DFT results

| Formula | Symmetry | Case | Theory | Result |
|---|---|---|---|---|
| (YxBi1−x)2Ir2O7 (x = 0.75) | Fd-3m, cubic | random mixed crystal | r²SCAN | mixing energy -4.5 meV/atom; interaction parameter -0.133 eV per shared site; net spin moment 0.09 μB/atom; density 9.20 g/cm³; volume above Vegard's law -0.2 % |
| ZnTe1−xSx (x = 0.511) | F-43m, cubic | random mixed crystal | r2SCAN+rVV10 | mixing energy 52.3 meV/atom; interaction parameter 0.419 eV per shared site; density 5.13 g/cm³; volume above Vegard's law -0.2 % |